Computed values

Q: What does r2SCAN give for ZrMnGa5 (P4/mmm)?
A: The DOS within ~0.4 eV of E_F is 0.384 states/eV per atom, the spin polarization near the Fermi level is -7.64 % and the highest spin magnetic moment among all atomic sites is 2.738 Bohr magnetons.

Task: estimate the rev-vdW-DF2 result for Sb_Al (site 1 of 2) in D022 TaAl₃ (on 1 of 27 sublattice sites).
Answer: DOS within ~0.4 eV of E_F 0.274 states/eV per atom

Task: estimate the PBEsol result for TiHf₈ intermetallic (No. 191).
Answer: DOS within ~0.4 eV of E_F 1.001 states/eV per atom

Q: What does r2SCAN+SOC give for V_Pd[0] (site 3 of 4) in Hf₂Pd₉Bi intermetallic (No. 123) (24 atoms/cell)?
A: The DOS within ~0.4 eV of E_F is 0.325 states/eV per atom.